Computed values

As measured, Mo3Si (Pm-3n) has a band gap of 0 eV (a metal, no gap). Calculations on Cr3Si-type Mo3Si with GGA-PBEsol yield a calculated E_gap of 0.00 eV.

With GGA-PBEsol, we obtain for a thin film exposing the (11-20) face of Ag3Al (~9 Å thick, outermost Ag replaced by Au) a calculated E_gap of 0.00 eV.

Calculations on Co7Ge3Si (No. 156) with PBEsol+DMFT yield a largest persistent d-electron local moment in the paramagnet of 0.643 μ_B and an instantaneous d-shell moment (maximum over sites) of 1.541 μ_B.

With GGA-PBEsol, we obtain for a (110) slab of Ag2GeSbS4 (No. 31) (d_slab = 10.3 Å) an ionisation energy of 4.83 eV.

With SCAN+rVV10, we obtain for a neutral tin vacancy (V(Sn)) in Na2MnSnSe4 (No. 82) (32 atoms per supercell, pure elements as reference) (remark: doubtful: it includes the strain energy of another functional's geometry) an energy of formation of 4.08 eV.

With vdW-DF-C09, we obtain for a neutral Zn vacancy in Mg2Cd2ZnTe5 (I-4m2) (50-atom cell) a calculated max. energy gap near EF of 1.375 eV and a calculated E_gap (HOMO-LUMO) of 0.000 eV.

Calculations on Ca3MgC6 (No. 6) with PET-MAD-S 1.6 (machine-learned potential) yield a K0 of 75 GPa.

Calculations on KGaPo2 (I4/mcm) with WC yield a harmonic average of the effective mass of holes over crystal directions of 0.475 m0.

With PBEsol+DMFT, we obtain for La3MnGaS7 (No. 173) (remark: not the ground state) a largest persistent d-electron local moment in the paramagnet of 4.701 μ_B and an instantaneous d-shell moment (maximum over sites) of 4.733 μ_B.

Calculations on pseudobrookite-type FeTi2O5 with HSE06 (remark: doubtful) yield a calculated max. energy gap near EF of 1.739 eV.

With r²SCAN, we obtain for the (001) surface of Nb2V2C3 (C2/m) (14.9 Å film) an average distance from each atom to its closest neighbor of 2.035 Å, a vertical distance between the film's topmost and bottommost nuclei of 13.25 Å and a shortest nearest-neighbor distance of 1.902 Å.

With RS-DDH, we obtain for a neutral Cd vacancy (next to 4 S) in Cd5S4Se (I-4) (30-atom cell) (remark: doubtful) a M_tot per cell of 2 μ_B.

Calculations on a (11-20) slab of BaMnPtO6 (No. 149) (d_slab = 7.7 Å) with HISS (remark: doubtful: the run may have ended in a false, metastable or unconverged electronic or spin state) yield a net magnetization of 0.26 μB per atom.

Calculations on a (010) slab of ordered Hf0.5Zr0.5O2 (No. 7) (d_slab = 15.1 Å) with PBE0@PBE yield an ionisation energy of 8.62 eV.

Calculations on the (010) surface of InAl2P2As (Cm) (4.0 Å film) with HSE06 yield an E_surf of 0.65 J/m^2.

Calculations on SnPb5SeTe5 (No. 6) with r²SCAN50 yield a calculated E_gap of 2.32 eV.